DFT results

* neutral Na atom interacting with a neutral Pt atom in vacuum, lowest-energy electronic state found: scalar-relativistic r²SCAN E(HOMO) at a distance of 0.25 Å -3.38 eV, E(HOMO) at a distance of 0.3 Å -2.14 eV, E(HOMO) at a distance of 0.35 Å -2.75 eV, E(HOMO) at a distance of 0.4 Å -3.10 eV, E(HOMO) at a distance of 0.45 Å -4.50 eV, E(HOMO) at a distance of 0.5 Å -4.94 eV
* neutral Ga atom interacting with a neutral Ta atom in vacuum, lowest-energy electronic state found: scalar-relativistic r²SCAN E(HOMO) at a distance of 0.8 Å -4.25 eV, E(HOMO) at a distance of 0.9 Å -4.52 eV, E(HOMO) at a distance of 1 Å -4.50 eV, E(HOMO) at a distance of 1.1 Å -4.47 eV, E(HOMO) at a distance of 1.2 Å -4.05 eV, E(HOMO) at a distance of 1.3 Å -4.60 eV
* isolated system of two neutral niobium atoms, lowest-energy electronic state found: scalar-relativistic r²SCAN E(HOMO) at a distance of 1.3 Å -3.80 eV, E(HOMO) at a distance of 1.4 Å -3.21 eV, E(HOMO) at a distance of 1.5 Å -2.84 eV, E(HOMO) at a distance of 1.6 Å -2.61 eV, E(HOMO) at a distance of 1.8 Å -3.57 eV, E(HOMO) at a distance of 2 Å -4.07 eV
* neutral Co atom interacting with a neutral Re atom in vacuum, lowest-energy electronic state found: scalar-relativistic r²SCAN E(HOMO) at a distance of 0.7 Å -5.01 eV, E(HOMO) at a distance of 0.8 Å -4.72 eV, E(HOMO) at a distance of 0.9 Å -4.61 eV, E(HOMO) at a distance of 1 Å -4.51 eV, E(HOMO) at a distance of 1.1 Å -4.34 eV, E(HOMO) at a distance of 1.2 Å -3.91 eV